Simulation summary

crystal & case & functional & remark & hole injection barrier from the electrode Fermi level into the oxide valence band [eV] \\
\hline
Mo(110)/a-Al2O3/Mo(110) sandwich structure with 6.2 additional oxygen atoms per square nanometre & IF1 & r²SCAN & one small model of the interface; the same calculation in HSE06 failed its lab check on electron barriers & 2.92 \\